DFT results

With PBEsol on HSE06 geometries, we obtain for the Mg–Zn complex (Mg<sub>Al</sub>–Zn<sub>Al</sub>) in w-aluminum nitride (charge -1, spin 1/2, about Cs symmetry, nucleus: N with 2 Al at 1.86 Å, 1 Mg at 2.05 Å and 1 Zn at 2.11 Å, with the most spin) an isotropic ¹⁴N hyperfine coupling a of 10.8 MHz, an axial ¹⁴N hyperfine coupling b (A∥ = a + 2b) of 21.6 MHz, a quadrupole coupling eQVzz/h of ¹⁴N of 4.30 MHz and a net spin on the atom (in its Voronoi cell) of 0.461 electrons.